DFT results

Sn2(PO4)Cl [Ama2], holes / r2SCAN with spin–orbit coupling / thermoelectric power at 900 K and a carrier density of 1e+18 cm⁻³ 686 uV/K / thermoelectric power at 900 K and a carrier density of 1e+19 cm⁻³ 489 uV/K / thermoelectric power at 900 K and a carrier density of 1e+20 cm⁻³ 297 uV/K / thermoelectric power at 900 K and a carrier density of 1e+21 cm⁻³ 130 uV/K
NiP2Se6 [C2], holes / r2SCAN with spin–orbit coupling (remark: The undoped crystal's own electrons and holes change the coefficient by 10 μV/K or more up to 10¹⁸ per cm³ at 300 K, up to 10²⁰ at 600 K and up to 10²¹ at 900 K, and the second set's often at heavier doping and lower temperature too. Those values, of which some even have their sign reversed, hang on the gap, and on giving electrons and holes the same relaxation time. r2SCAN usually makes a gap too narrow. HSE06 gives these bands a gap of 0.56 eV) / thermoelectric power at 900 K and a carrier density of 1e+18 cm⁻³ -30 uV/K / thermoelectric power at 900 K and a carrier density of 1e+19 cm⁻³ -22 uV/K / thermoelectric power at 900 K and a carrier density of 1e+20 cm⁻³ 51 uV/K / thermoelectric power at 900 K and a carrier density of 1e+21 cm⁻³ 154 uV/K
strontium titanium oxide (Sr2Ti7O16) [R-3], n-type carriers / r2SCAN with spin–orbit coupling (remark: The electrons are so heavy that they may hop rather than move in bands, which the calculation assumes) / thermoelectric power at 900 K and a carrier density of 1e+18 cm⁻³ -880 uV/K / thermoelectric power at 900 K and a carrier density of 1e+19 cm⁻³ -682 uV/K / thermoelectric power at 900 K and a carrier density of 1e+20 cm⁻³ -483 uV/K / thermoelectric power at 900 K and a carrier density of 1e+21 cm⁻³ -283 uV/K
forsterite (dimagnesium silicate) [Pnma], n-type carriers / HSE06 with spin–orbit coupling / thermoelectric power at 900 K and a carrier density of 1e+18 cm⁻³ -526 uV/K / thermoelectric power at 900 K and a carrier density of 1e+19 cm⁻³ -330 uV/K / thermoelectric power at 900 K and a carrier density of 1e+20 cm⁻³ -150 uV/K
potassium sodium sulfide (KNaS) [Pnma], free holes / HSE06 with spin–orbit coupling / thermoelectric power at 900 K and a carrier density of 1e+18 cm⁻³ 826 uV/K / thermoelectric power at 900 K and a carrier density of 1e+19 cm⁻³ 627 uV/K / thermoelectric power at 900 K and a carrier density of 1e+20 cm⁻³ 430 uV/K / thermoelectric power at 900 K and a carrier density of 1e+21 cm⁻³ 238 uV/K
delafossite CuInO2 [R-3m], electrons / HSE06 with spin–orbit coupling / thermoelectric power at 900 K and a carrier density of 1e+18 cm⁻³ -538 uV/K / thermoelectric power at 900 K and a carrier density of 1e+19 cm⁻³ -341 uV/K / thermoelectric power at 900 K and a carrier density of 1e+20 cm⁻³ -158 uV/K
hafnium zirconium oxide (Hf3ZrO8) [P1], n-type carriers / r2SCAN with spin–orbit coupling / thermoelectric power at 900 K and a carrier density of 1e+18 cm⁻³ -820 uV/K / thermoelectric power at 900 K and a carrier density of 1e+19 cm⁻³ -622 uV/K / thermoelectric power at 900 K and a carrier density of 1e+20 cm⁻³ -424 uV/K / thermoelectric power at 900 K and a carrier density of 1e+21 cm⁻³ -233 uV/K
samarium copper oxide (SmCuO2) [R-3m], n-type carriers / r2SCAN with spin–orbit coupling / thermoelectric power at 900 K and a carrier density of 1e+18 cm⁻³ -696 uV/K / thermoelectric power at 900 K and a carrier density of 1e+19 cm⁻³ -498 uV/K / thermoelectric power at 900 K and a carrier density of 1e+20 cm⁻³ -303 uV/K / thermoelectric power at 900 K and a carrier density of 1e+21 cm⁻³ -133 uV/K
K2CdPb [Cmcm], electrons / HSE06 with spin–orbit coupling / thermoelectric power at 900 K and a carrier density of 1e+18 cm⁻³ -108 uV/K / thermoelectric power at 900 K and a carrier density of 1e+19 cm⁻³ -145 uV/K / thermoelectric power at 900 K and a carrier density of 1e+20 cm⁻³ -230 uV/K / thermoelectric power at 900 K and a carrier density of 1e+21 cm⁻³ -90 uV/K
magnesium indium fluoride (MgInF5) [C2/c], n-type carriers / r2SCAN with spin–orbit coupling / thermoelectric power at 900 K and a carrier density of 1e+18 cm⁻³ -567 uV/K / thermoelectric power at 900 K and a carrier density of 1e+19 cm⁻³ -370 uV/K / thermoelectric power at 900 K and a carrier density of 1e+20 cm⁻³ -183 uV/K
Ta3AlC2 [P63/mmc], electrons / HSE06 with spin–orbit coupling / thermoelectric power at 900 K and a carrier density of 1e+18 cm⁻³ -17 uV/K / thermoelectric power at 900 K and a carrier density of 1e+19 cm⁻³ -19 uV/K / thermoelectric power at 900 K and a carrier density of 1e+20 cm⁻³ -36 uV/K / thermoelectric power at 900 K and a carrier density of 1e+21 cm⁻³ -88 uV/K
La4O4Se2S [Amm2], n-type carriers / HSE06 with spin–orbit coupling / thermoelectric power at 900 K and a carrier density of 1e+18 cm⁻³ -648 uV/K / thermoelectric power at 900 K and a carrier density of 1e+19 cm⁻³ -451 uV/K / thermoelectric power at 900 K and a carrier density of 1e+20 cm⁻³ -260 uV/K / thermoelectric power at 900 K and a carrier density of 1e+21 cm⁻³ -96 uV/K